DFT results

[DFT (r2SCAN)] monoclinic LuTaO4 (No. 4) (remark: without LO-TO splitting): highest Γ-point phonon frequency = 800 cm⁻¹